Computed values

Formula, Symmetry, Functional, Log moment slope with log volume, Hydrostatic bulk modulus [GPa]
Gd₄B₃C₄, P2/m, r²SCAN, 0.05, 98.3